Pt(111), with a quarter layer of O in fcc hollows (2×2), recoil ejection of O from the surface, T = 0 K, cell area A = 1.07 nm², outward recoil ⊥ surface, outermost O bound to 3 substrate Pt atoms by RPBE on r2SCAN geometries (remark: the same calculation in r2SCAN missed its lab check on differences between elements' cohesive energies) -> ΔE for removal of neutral O to infinity (all atoms frozen) 3.82 eV
monoclinic HfO₂ in P2₁/c, no. 14, Ti replacing Hf neighboring Si replacing Hf, q = 0 by r²SCAN -> net Bader charge of one oxygen atom located 1.3 Å from the centre of the defect -1.50 e, net Bader charge of one oxygen atom located 1.9 Å from the centre of the defect -1.24 e, net Bader charge of one oxygen atom located 2.1 Å from the centre of the defect -1.47 e, net Bader charge of one oxygen atom located 2.2 Å from the centre of the defect -1.25 e, net Bader charge of one oxygen atom located 2.6 Å from the centre of the defect -1.33 e, net Bader charge of one oxygen atom located 2.9 Å from the centre of the defect -1.33 e
splitting of adsorbed SiHCl₃ into adsorbed SiHCl₂ and one chlorine adatom on Si-terminated Mo₃Si(110) with silicon predeposited at an areal density of 8.9 atoms/nm², simulation cell of 1.35 nm² in the surface plane by RPBE//rev-vdW-DF2 (remark: the reactant is unbound in this method, so this means little) -> intrinsic activation energy of the surface step, from the adsorbed reactant 0.88 eV
uncovered, distorted (100) face of TaN in its cubic phase, Cl atom (bonded to Si) of intact adsorbed SiCl4, surface coverage 0.65 nm⁻² by r2SCAN on r2SCAN+rVV10 geometries (remark: the thin slab distorts; the surface is metastable, as it has a lower form; partly dissociated, with a bond stretched by over 18%; at best metastable, as a reacted form is lower) -> Bader effective charge of chlorine in the ground state -0.74 e, QTAIM charge of Cl in the presence of the core hole, including the hole's charge -0.07 e, screening electrons gained by the adsorbate with the core hole (Bader count, which overstates charge transfer) 0.61
aqueous-phase Ge–O bond scission by F⁻ in the Ge(OH)F₂-OSiH₃ model cluster for the oxide of SiGe, extra explicit waters: 3, etchant: 1 M, mechanism: associative by ωB97M-V/SMD//B3LYP-D4 (remark: this method missed its lab check) -> G_rel of the 4th intermediate (adduct, 25 °C, separated reactants as reference) -24.7 kJ mol⁻¹, Gibbs energy change from the separated reactants to the fifth transition state (Ge–O bond rupture) at 25 °C -14.9 kJ mol⁻¹, Gibbs free energy of the product complex relative to the separated reactants at 25 °C -30.8 kJ mol⁻¹
amorphous In-Ga oxide (In:Ga = 1:5), O atom (bonded to 3 Ga; to 4 Ga without the defect; 2.95 Å from the defect) at an O vacancy (charge 0; the missing O was bonded to 3 Ga; nearest metals Ga at 1.5 Å, Ga at 1.8 Å, Ga at 2.4 Å, Ga at 2.9 Å and In at 3.6 Å) by LAK on r2SCAN geometries (remark: such values missed their lab check; a learned potential made the glass) -> ¹⁷O QCC (C_Q) -3.23 MHz
Ni2 Si1 in Pnma, no. 62, B interstitial, most stable position, B coordination: 5 Ni + 3 Si by r²SCAN -> QTAIM atomic charge q(B) -0.61 e, Bader atomic volume of boron 7.4 Å3
scission of surface-bound Al(CH₃)₂ClF into surface-bound Al(CH₃)ClF and CH₃ on the Al/Ru termination of RuAl(110) by harmonic transition-state theory on r2SCAN+rVV10//rev-vdW-DF2 (remark: the same calculation in rev-vdW-DF2 missed its lab check on barriers; the barrier may be too low, as DFT didn't follow the whole path; the slab's lower magnetic state isn't used) -> log10(k_rev/s⁻¹) at 300 °C, per site at unit coverages 5.1
amorphous In-Zn oxide (In:Zn = 2:1), Zn atom (bonded to 4 O; 3.89 Å from the defect) at an O vacancy (charge +2; the missing O was bonded to 3 In and 1 Zn; nearest metals In at 2.3 Å, In at 2.5 Å, In at 2.6 Å, In at 2.8 Å and Zn at 2.9 Å) by r²SCAN (remark: such values missed their lab check; a learned potential made the glass; includes a lasting rearrangement of the glass) -> ⁶⁷Zn quadrupolar coupling constant C_Q 46.4 MHz, EFG asymmetry parameter η 0.20
amorphous In-Zn oxide (In:Zn = 1:1), O atom (bonded to 1 In and 3 Zn; 3.73 Å from the defect) at interstitial H (charge +1; as a hydroxyl; nearest metals Zn at 2.3 Å, Zn at 2.3 Å, Zn at 2.6 Å, Zn at 2.9 Å and In at 3.0 Å) by LAK on r2SCAN geometries (remark: such values missed their lab check; a learned potential made the glass) -> ¹⁷O QCC (C_Q) 2.30 MHz
splitting of adsorbed SiH₂Cl₂ into adsorbed SiH₂Cl and one chlorine adatom on Si-terminated NbSi₂(10-12) with silicon predeposited at an areal density of 13.7 atoms/nm², simulation cell of 1.53 nm² in the surface plane by rev-vdW-DF2 (remark: the layer has a lower arrangement that the search missed) -> Si-Cl bond length in the transition state (breaking bond) 2.39 Å, absolute value of the transition-state imaginary frequency, frozen slab 170 cm⁻¹, net Bader charge of the adsorbate at the transition state -0.20 e, ZPE correction to the forward barrier -0.03 eV
OH- and NH-covered beta-phase Si₃N₄(0001) (6.0 and 6.0 per nm², respectively), F atom (bonded to Mo; accepting 2 H bonds from N) of intact adsorbed MoF6, surface coverage 0.67 nm⁻² by r2SCAN+rVV10 (remark: the surface is metastable, as it has a lower form; a bond of the surface opens) -> r(F-Mo) 1.97 Å, length of the shortest hydrogen bond accepted from N (H to acceptor) 1.99 Å, vertical distance above the highest heavy atom of the adsorbate-free surface 0.6 Å
beta-Ga2O3 in C2/m, C on O's site next to Ca on Ga's site, charge 0, spin 1/2, on the O site with 3 Ga at a mean 1.91 Å and the Ga site with 6 O at a mean 2.00 Å, about C1 symmetry, nucleus: Ga with 5 O at 1.99 to 2.08 Å and 1 C at 2.06 Å, 2.06 Å from the atom with the most spin by PBEsol on HSE06 geometries (remark: the isotropic part lacks core polarization) -> A_iso(⁶⁹Ga) -26.3 MHz, ⁶⁹Ga anisotropic hyperfine parameter b (A∥ = a + 2b) 5.57 MHz
the reaction CH3CH* → CH3* + CH* on Al/Cu-terminated η2-CuAl(001) (axes b < c < a) by RPBE//rev-vdW-DF2 (remark: not checked against measurements) -> reaction energy with each species adsorbed separately 0.00 eV
the gas-phase ligand exchange TaF5 + In(CH3)3 → Ta(CH3)F4 + In(CH3)2F by ωB97X-D3(BJ) -> relative entropy ΔS of the singlet TS in step 2 of 2 at 298 K and 1 bar (separated reactants as zero) -197.6 J/(mol K), zero-point part of the activation enthalpy with respect to the separated reactants in step 2 of the 2-step singlet mechanism 7.3 kJ mol⁻¹
In-Zn-O in the amorphous phase (In:Zn at. ratio 1:5), O atom (bonded to 4 Zn at 1.96 to 2.19 Å), undefected host, quenched structure no. 6 by HSE06 on r2SCAN geometries (remark: such values missed their lab check; a learned potential made the glass) -> ¹⁷O QCC (C_Q) -2.10 MHz